DFT results

[r2SCAN+rVV10] polar tetragonal (P4mm) PbTiO3(001) slab between the (001) faces of two short-circuited aluminum electrodes, 16 cation planes thick, ending in TiO2 below and PbO above, fcc Al strained to fit the film, abrupt single-domain model, polarized toward the top interface, at the interface that the polarization points toward (remark: not checked against measurements): areal density of contacts from the film's Pb to the electrode's Al = 6.6 per nm², shortest length of contacts from the film's Pb to the electrode's Al = 2.87 Å, mean length of contacts from the film's Pb to the electrode's Al = 2.87 Å